Q: What does r2SCAN meta-GGA give for BaSr2(PO4)2 (space group R3m)?
A: The bulk elastic modulus is 86 GPa.